{"compound": "monoclinic CsSb₂F₇", "space_group": "C2", "system": "non-spin-polarized", "method": "r²SCAN", "enthalpy of formation [eV atom⁻¹]": -2.64}
{"compound": "rhombohedral ScBiB₂S₆", "space_group": "R-3", "method": "r²SCAN+rVV10", "remark": "without LO-TO splitting", "maximum zone-center phonon frequency (no LO-TO splitting) [1/cm]": 835}
{"compound": "tetragonal PdRhMg₂Sb₂", "space_group": "P-4m2", "method": "r²SCAN", "minimum principal-axis plasma energy ħω_p,min [eV]": 4.73, "flat-surface solar absorptance [%]": 34, "plasmonic quality factor −ε_1/ε_2 at 633 nm": 1.36, "R(633 nm) [%]": 63, "daylight transmittance at a film thickness of 10 nm [%]": 68, "reflectivity difference ΔR between polarisations at λ = 633 nm [points]": 3}
{"compound": "triclinic Cr₂Li₇O₆F₃", "space_group": "P-1", "method": "r²SCAN+U", "theoretical electronic band gap [eV]": 1.00}
{"compound": "rhombohedral SnP₃", "space_group": "R-3m", "method": "r²SCAN, for the best-conducting or the mean polarisation", "remark": "above a zero of ε1 at 1.13 eV that is too damped to count", "lowest plasmon energy ħω_p (highest-conductivity or averaged polarization) [eV]": 17.98}
{"compound": "monoclinic CeBa₂Rb₂O₅", "space_group": "C2", "system": "temperature: 300", "method": "Boltzmann equation in PET-OMat, on a structure that the potential relaxed and DFT didn't", "MLIP-BTE ⟨κ_lat⟩ at room temperature [W m⁻¹ K⁻¹]": 1.43, "BTE-calculated κ_latt in the direction of easiest heat flow at room temperature (ML interatomic potential) [W m⁻¹ K⁻¹]": 1.73, "phonon thermal conductivity κ_ph in the direction where it is lowest, from the Boltzmann equation with an ML potential at room temperature [W m⁻¹ K⁻¹]": 1.13, "ratio of largest to smallest principal lattice thermal conductivity at room temperature from the phonon Boltzmann equation with a machine-learnt potential": 1.53, "mean lattice contribution to the thermal conductivity at room temperature with all elements monoisotopic (Boltzmann equation, machine-learnt potential) [W m⁻¹ K⁻¹]": 1.43, "mean frequency-normalised phonon linewidth at room temperature from MLIP-based Boltzmann transport [%]": 7.5}
{"compound": "monoclinic SnGeS₃", "space_group": "Cc", "method": "r²SCAN+rVV10", "magnetic moment [μB per atom]": 0.00}
{"compound": "orthorhombic Zn₃Li₃PTe₃", "space_group": "Cmc2₁", "method": "the Wannier-Mott model (on r²SCAN's masses and permittivity)", "effective Bohr radius of the Mott-Wannier exciton [Å]": 35.2, "Wannier–Mott exciton Rydberg energy Ry* [eV]": 0.027}
{"compound": "monoclinic Na₂TeO₃", "space_group": "P2₁/c", "method": "DD-r²SCANH with spin-orbit coupling", "theoretical electronic band gap [eV]": 5.60}
{"compound": "cubic Mg₂BaF₆", "space_group": "Fm-3m", "method": "HSE06, of the electrons alone, at long wavelengths", "Δn": 0.000, "refraction index": 1.430}
{"compound": "KZnSiP2", "space_group": "C2/m", "method": "r²SCAN", "magnetic moment [μB per atom]": 0.00}
{"compound": "orthorhombic SnCaSiS₄", "space_group": "Pnma", "system": "gap: HSE06, wavelength: 589, thickness: 500", "method": "an independent-particle absorption spectrum (r²SCAN, shifted to HSE06's gap)", "theoretical energy of the absorption threshold above the fundamental gap [eV]": 0.19, "refractive index at a wavelength of 589 nm": 2.52, "589 nm birefringence": 0.043}
{"compound": "Pb2Bi2SiO4(PO4)2", "space_group": "I212121", "method": "HSE06", "theoretical minimum direct energy gap [eV]": 3.62}
{"compound": "rhombohedral MoHf₃C₄", "space_group": "R-3m", "method": "r²SCAN", "mean atomic volume [A^3/atom]": 11.9}
{"compound": "monoclinic Tl₁₅Na₄Te₂₀", "space_group": "C2", "method": "r²SCAN+rVV10", "ρ_calc [g cm⁻³]": 7.45, "formation energy ΔE_cp relative to the most competing phases [meV per atom]": 69, "cohesive energy per atom [eV atom⁻¹]": 2.64, "DOS at E_F [per eV per atom]": 0.31}
{"compound": "La2YbS4", "space_group": "I-42d", "method": "r²SCAN", "ρ_calc [g cm⁻³]": 5.92, "formation energy ΔE_cp relative to the most competing phases [meV per atom]": 15, "cohesive energy per atom [eV atom⁻¹]": 5.59}